{"compound": "MnO8Sr3V", "space_group": "R3m, rhombohedral", "system": "+2% (0001) biaxial strain", "method": "PBEsol", "hole eff. mass (directional harmonic avg.) [m_0]": 3.499, "highest spin moment of any atom [μB]": 1.583, "ΔE vs. the undeformed cell [meV per atom]": 3.951, "mean in-plane stress (negative in compression) [GPa]": 2.471}
{"compound": "Al2BGaN4", "space_group": "Pm, monoclinic", "method": "PET-OMat-S (machine-learned potential)", "remark": "without LO-TO splitting", "maximum zone-center phonon frequency (no LO-TO splitting) [cm^-1]": 902}
{"compound": "RhRu", "space_group": "C2, monoclinic", "system": "under 4 GPa", "method": "AM05", "density of states within about 0.2 eV of the Fermi energy [states/eV per atom]": 0.894}
{"compound": "B3CMnPr", "space_group": "Pbam, orthorhombic", "method": "PBE", "unit-cell parameter a [Å]": 5.886, "lattice constant b [Å]": 11.31, "c [Å]": 3.628}
{"compound": "Mg2O5Zn3", "space_group": "R3m, rhombohedral", "system": "under 8 GPa", "method": "mBJ", "hole eff. mass (directional harmonic avg.) [m_0]": 1.404}
{"compound": "HfSiO4", "space_group": "C2", "method": "PBEsol", "⟨d⟩ from the Hf site to its 4 NNs [Å]": 1.926}
{"compound": "C2VW", "space_group": "Pmm2, orthorhombic", "system": "-1.5% (001) biaxial strain", "method": "r²SCAN", "largest W–ligand distance in the first coordination shell [Å]": 2.163, "strain component in the direction normal to (001) [%]": 1.018}
{"compound": "K2NbO6Ta", "space_group": "P4/mmm, tetragonal", "method": "PBE0@PBE", "calculated minimum vertical band gap [eV]": 4.585}
{"compound": "Si13Sn", "space_group": "R3, rhombohedral", "method": "PET-OMAD-S (machine-learned potential)", "incompressibility [GPa]": 83}
{"compound": "GeO6SnZn2", "space_group": "R3, rhombohedral", "method": "SevenNet-l3i5 (machine-learned potential)", "formation enthalpy [eV atom⁻¹]": -1.50}
{"compound": "MoO6W", "space_group": "P4mm, tetragonal", "system": "+1.2% (001) biaxial strain", "method": "PBE", "mean in-plane stress (negative in compression) [GPa]": 4.668}
{"compound": "GeSiC2", "space_group": "P-6m2", "system": "at 2 GPa", "method": "MACE-MPA-0+D3(BJ) (machine-learned potential)", "cell volume per atom [Å³/atom]": 13.3}